Calculations on a sheet of Hf2SnSe6 (P-31m) (1 layer) with r²SCAN+D3(BJ) yield an IP of 6.14 eV.